DFT results

CuScS2 (copper scandium sulfide) (space group P3m1) by r2SCAN => ion-clamped dielectric constant (r²SCAN) 9.34